First-principles data

With revPBE, we obtain for Tl<sub>2</sub>SrPbI<sub>6</sub> (C2/m, #12) (remark: doubtful: it includes the strain energy of another functional's geometry) a formation energy referenced to the Cmcm phases of TlPbI<sub>3</sub> and TlSrI<sub>3</sub> of 1.370 meV per atom.